{"formula": "Ga2InN3", "sg": "P-3m1", "case": "+2% uniaxial strain along [11-20]", "xc": "HSE06@PBE", "calculated minimum vertical band gap [eV]": 1.974}